Simulation summary

[DFT-HSE06] FeCr3N4 (P4/mmm): calculated band-gap energy = 1.5 eV
[DFT-r2SCAN] KNaSr2Ti2Ta2N8 (Pm): theoretical density = 5.48 g/cc, E_coh = 5.62 eV per atom
[r2SCAN+U+rVV10] Tl3V5O14 (P31m), (10-10) surface: surface energy per unit area = 0.6 J/m^2
[derived from HSE06, and from the study of self-trapping (r2SCAN, with the carrier's self-interaction removed), with any spin-orbit correction] Zn8(NH2)3(OH)2F11 (P1): calculated band gap (including any spin-orbit correction) minus the self-trapped hole level depth = 2.57 eV
[DFT-r2SCAN] Mn4Sn3 (Pnma), (100) surface: WF = 4.4 eV
[r2SCAN+rVV10] NH4TlGe2Cl6 (P2_1): E_form = -0.9 eV per atom
[DFT-r2SCAN] CrGe2 (P6_222): magnetic moment = 0.0 μB/atom
[DFT-r2SCAN] NdHgAsO (P4/nmm): theoretical density = 8.91 g/cc, energy above the convex hull of competing phases = 108 meV per atom